## cubic TiC in Fm-3m, interstitial In diffusion
optB86b-vdW on r2SCAN geometries results
remark: not checked against measurements
activation energy for migration in three dimensions: 4.62 eV
solution energy at the highest saddle point, relative to bulk In: 13.54 eV
ΔE (true interstitial − most stable form, on a host atom's site): 3.57 eV
activation energy for migration as a true interstitial, with no stop on a host atom's site: 1.13 eV